First-principles data

Ga₄AlN₃P₂ (space group C2), Zn_Ga (4-fold site), 1-in-12 replacement by DFT-HSE06 -> substitution energy 1.57 eV